{"formula": "GeHf4Sn3", "sg": "No. 215", "xc": "MACE-MPA-0 (machine-learned potential)", "lowest ω_opt(Γ) (< 0 if imaginary) [cm-1]": -39.15}
{"formula": "C2NbTi", "sg": "No. 166", "xc": "GGA-PBEsol", "cell parameter a [angstrom]": 3.096, "cell parameter along the c axis [angstrom]": 15.13, "ρ_calc [g/cc]": 6.538, "avg. NN distance r_NN [angstrom]": 2.179}